a-InGaZnO<sub>4</sub> (6.9 OH/nm²), surface Zn atom (bonded to 3 O, and to Cl of the adsorbate; 3.3 Å below the adsorbate-free surface's top heavy atom) beside reacted GaCl3 (split into Cl2Ga (on O) and Cl (on Zn)), adsorbed at an areal density of 0.86/nm² by r2SCAN on r2SCAN+rVV10 geometries (remark: one small patch, and a learned potential made the glass; the surface is metastable, as it has a lower form; other products may be lower) => ground-state Bader charge of Zn 1.26 e, Q<sub>Bader</sub> of Zn (final state, incl. core-hole charge) 1.84 e
hydroxylated wurtzite ZnO(0001) (5.6 bridging OH/nm²), surface Zn atom (bonded to 3 O, and to Cl of the adsorbate; 1.3 Å below the adsorbate-free surface's top heavy atom) beside reacted AlMe2Cl (split into C2H6Al (on O) and Cl (on Zn)), adsorbed at an areal density of 0.92/nm² by r2SCAN on r2SCAN+rVV10 geometries (remark: the slab has an unscreened polarization field; other products may be lower) => ground-state Bader charge of Zn 1.25 e, Q<sub>Bader</sub> of Zn (final state, incl. core-hole charge) 1.82 e